With transition-state theory on ωB97M-V//r2SCAN+rVV10, we obtain for the reaction OH* + AcOH → OAc* + H2O (AcOH = acetic acid) on hydroxylated monoclinic ZrO₂(1̄11) with 4.5 bridging OH nm⁻² (1.33 nm² cell, gas at 10 Pa) (remark: not checked against measurements; an upper limit; the product isn't quite the equation's) a −kB d ln k_des/d(1/T) of the gaseous product at 250 °C of 0.41 eV and a log10(k_des/s⁻¹) of the gaseous product at 250 °C of 12.6.
Calculations on the reaction O-H* + Hf(NMe2)4 → O-Hf(NMe2)3* + HNMe2 (Hf(NMe2)4 = tetrakis(dimethylamido)hafnium) at a full inhibitor layer of dichlorodimethylsilane (bound by SiMe2Cl2 + H* → SiC2H6Cl* + HCl; 2.8 per nm²), less one molecule per cell, on amorphous SiO2 with 4.1 OH per nm² (1.45 nm² cell, gas at 10 Pa) with transition-state theory on optB88-vdW//r2SCAN+rVV10 (remark: not checked against measurements; one patch of a glass that a learned potential made; the slab has a lower form; with estimated vibrations) yield a −kB d ln k_des/d(1/T) of the gaseous product at 250 °C of 0.55 eV and a log10(k_des/s⁻¹) of the gaseous product at 250 °C of 11.5.
With transition-state theory on optB88-vdW//r2SCAN+rVV10, we obtain for the reaction O-H* + HfI4 → O-HfI3* + HI at a full inhibitor layer of butanethiol (bound by BuSH + OH* → C4H9S* + H2O; 3.3 per nm²), less one molecule per cell, on amorphous HfO2 with 6.7 OH per nm² (1.19 nm² cell, gas at 10 Pa) (remark: not checked against measurements; one patch of a glass that a learned potential made; the separated products may be too high; with estimated vibrations) a −kB d ln k_des/d(1/T) of the gaseous product at 250 °C of 0.48 eV and a log10(k_des/s⁻¹) of the gaseous product at 250 °C of 10.9.
Calculations on the reaction N-H* + AlCl3 → N-AlCl2* + HCl on amorphous Si₃N₄ surface with 4.3 NH₂ nm⁻² and 4.3 NH nm⁻² (1.16 nm² cell, gas at 10 Pa) with transition-state theory on rev-vdW-DF2//r2SCAN+rVV10 (remark: not checked against measurements; its edge-sharing tetrahedra may be unusually reactive; one patch of a glass that a learned potential made; the adsorbed by-product has given its proton to another atom; the slab has a lower form) yield a −kB d ln k_des/d(1/T) of the gaseous product at 250 °C of 0.77 eV and a log10(k_des/s⁻¹) of the gaseous product at 250 °C of 9.0.
Calculations on the reaction [C6H6N]* + MoO2Cl2 → Cl* + [C6H6N]MoO2Cl at a full inhibitor layer of aniline (bound by aniline + OH* → C6H6N* + H2O; 2.7 per nm²), less one molecule per cell, on a-TiO₂ (4.1 OH/nm²) (1.46 nm² cell, gas at 10 Pa) with transition-state theory on rev-vdW-DF2//r2SCAN+rVV10 (remark: not checked against measurements; one patch of a glass that a learned potential made; the separated products may be too high; with estimated vibrations) yield a −kB d ln k_des/d(1/T) of the gaseous product at 400 °C of 0.78 eV and a log10(k_des/s⁻¹) of the gaseous product at 400 °C of 13.0.
Calculations on the reaction O-H* + Mo(NMe2)4 → O-Mo(NMe2)3* + HNMe2 (Mo(NMe2)4 = tetrakis(dimethylamido)molybdenum) at a full inhibitor layer of bis(dimethylamino)dimethylsilane (bound by SiMe2(NMe2)2 + H* → SiC4H12N* + C2H7N; 1.8 per nm²), less one molecule per cell, on a-Al₂O₃ (7.2 OH/nm²) (1.11 nm² cell, gas at 10 Pa) with transition-state theory on HSE06-D3(BJ)//r2SCAN+rVV10 (remark: not checked against measurements; its electronic state is in doubt; one patch of a glass that a learned potential made; the slab has a lower form; with estimated vibrations) yield a −kB d ln k_des/d(1/T) of the gaseous product at 250 °C of 0.90 eV and a log10(k_des/s⁻¹) of the gaseous product at 250 °C of 10.1.
With transition-state theory on optB88-vdW//r2SCAN+rVV10, we obtain for the reaction O-H* + HfI4 → O-HfI3* + HI on a-Ta₂O₅ (4.7 OH/nm²) (1.27 nm² cell, gas at 10 Pa) (remark: not checked against measurements; one patch of a glass that a learned potential made; the slab has a lower form) a −kB d ln k_des/d(1/T) of the gaseous product at 250 °C of 0.51 eV and a log10(k_des/s⁻¹) of the gaseous product at 250 °C of 10.2.